Calculated properties

Compound; Case; Theory; Remark; Product-complex free energy at 25 °C, referenced to the free reactants [kJ mol⁻¹]
attack of H3PO4(aq) that breaks the Si–N bond of Si(OH)2F-NHSiH3 (a cluster representing silicon nitride); 3 extra explicit H2O, [etchant] = 1 M, associative pathway; ωB97M-V/SMD//B3LYP-D4; this method missed its lab check; -27.9
silicon oxidation by aqueous H2O2 in the cluster approximation (Si-Si bond of SiH2(OH)-SiH3); explicit solvation by 3 extra waters, 1 molar etchant, oxidation in more than one elementary step; DLPNO-CCSD(T)/CBS//B3LYP-D4 plus ωB97M-V/SMD solvation; this method missed its lab check; -524.5
the aqueous cleavage of the Ge-Ge bond of GeH(OH)2-GeH3 (a cluster model of germanium) by HF2⁻; 3 further explicit waters, etchant at 1 mol/L, associative path; PBE0-D3(BJ)/SMD//B3LYP-D4; this method missed its lab check; 7.0
aqueous cleavage of the Si-N bond of Si(NH2)2F-NHSiH3 (a cluster model of silicon nitride) by H2O2 (keeping its O-O bond); 3 extra explicit H2O, [etchant] = 1 M, associative pathway; ωB97M-V/C-PCM//B3LYP-D4; this method missed its lab check; -29.6
the aqueous cleavage of the Si-Si bond of SiH2(SiH3)-SiH3 (a cluster model of silicon) by HF2⁻; 3 further explicit waters, etchant at 1 mol/L, associative path; ωB97M-V/C-PCM//B3LYP-D4; this method missed its lab check; -58.7
Si–N bond cleavage by F⁻ in the silicon nitride cluster model Si(OH)2F-NHSiH3 in aqueous solution; 3 extra explicit H2O, [etchant] = 1 M, associative pathway; r2SCAN-D4/SMD//B3LYP-D4; this method missed its lab check; -28.5
the aqueous cleavage of the Si-O bond of Si(OH)3-OHf(OH)3 (a cluster model of a silicate of Hf) by HF; 3 further explicit waters, etchant at 1 mol/L, associative path; ωB97M-V/SMD//B3LYP-D4; "this method missed its lab check; includes the metal's uptake of water; the metal may hold too few waters; forms with a further bridge, which can be much lower, were left out"; -38.3
Si-N cleavage reaction in silicon nitride wet etching by aqueous OH⁻ (model cluster Si(NH2)2F-NHSiH3); 3 extra explicit H2O, [etchant] = 1 M, associative pathway; ωB97M-V/SMD//B3LYP-D4; this method missed its lab check; -26.7
the aqueous cleavage of the Al-O bond of Al(OH)2(H2O)-OAl(OH)2(H2O) (a cluster model of Al2O3) by HO2⁻ (keeping its O-O bond); 3 further explicit waters, etchant at 1 mol/L, a path on which the metal first binds the new group; ωB97M-V/C-PCM//B3LYP-D4; "this method missed its lab check; includes the metal's uptake of water; the metal may hold too few waters; forms with a further bridge, which can be much lower, were left out"; -49.6
Si–O bond cleavage in SiF3-OSiH3 (a cluster model of SiO2) by HF2⁻ in aqueous solution; 3 extra explicit H2O, [etchant] = 1 M, associative pathway; DLPNO-CCSD(T)/CBS//B3LYP-D4 plus ωB97M-V/SMD solvation; this method missed its lab check; -40.0
oxidation of the Ge–Si bond in the SiGe cluster model Ge(SiH3)(OH)2-SiH3 by H2O2 in aqueous solution; 1 further explicit water, etchant at 1 mol/L, multistep oxidation; DLPNO-CCSD(T)/CBS//B3LYP-D4 plus ωB97M-V/SMD solvation; this method missed its lab check; -447.3
silicon nitride wet-etch step in which water, aided by H3PO4, cleaves the Si-N bond of the model cluster Si(NH2)3-NHSi(OH)3 in aqueous solution; 3 extra explicit H2O, [etchant] = 1 M, associative pathway; r2SCAN-D4/SMD//B3LYP-D4; this method missed its lab check; -121.8